Calculated properties

When Sc2TeSe (space group P3m1) (-1.6% biaxial strain in the (0001) plane) is calculated with vdW-DF2 (remark: doubtful: the average over energy may be far from the value at the Fermi level itself, and can even change the other way), the density of states within about 0.4 eV of the Fermi energy is 0.601 states/eV per atom.